DFT results

Calculations on Fr2Cs3NaH6 (Cm) with HSE06 yield a theoretical smallest direct gap of 2.944 eV.